First-principles data

formula, system, functional, remark, result
fluorinated (-111) face of monoclinic-phase HfO2 carrying 18.3 fluorine atoms per square nanometer, "O atom (bonded to H and O) of intact adsorbed H2O2, coverage 0.76 × 10¹⁴ cm⁻²", HSE06 ΔSCF on r2SCAN+rVV10 geometries, "its lab check passed, but had no case like this; the surface is metastable, as it has a lower form; a bond of the surface opens; less sure, as electrons probably drifted into a level that the hole pulls down", "O 1s BE (vs. E_vac of the adsorbate-free surface, one-point calibration to experiment) 541.59 eV; O 1s BE shift from the substrate signal 3.64 eV"
amorphous SiO2 with 2.1 OSiMe3 and 2.1 OH per nm², "surface O atom (bonded to Si, and to Hf of the adsorbate; 3.2 Å below the adsorbate-free surface's top heavy atom) beside reacted Hf(OMe)4 (turned into C4H13HfO4 (with H from the slab, on O)), coverage 0.69 per nm²", r2SCAN ΔSCF on r2SCAN+rVV10 geometries, "its lab check passed, but had no case like this; one small patch, and a learned potential made the glass; the surface is metastable, as it has a lower form; other products may be lower", "O 1s BE (vs. E_vac of the adsorbate-free surface, one-point calibration to experiment) 535.42 eV; O 1s BE shift from the substrate signal -2.16 eV; initial-state part of BE(O 1s) − BE(substrate O 1s) -1.65 eV; screening component of the substrate-referenced oxygen 1s binding-energy shift -0.51 eV"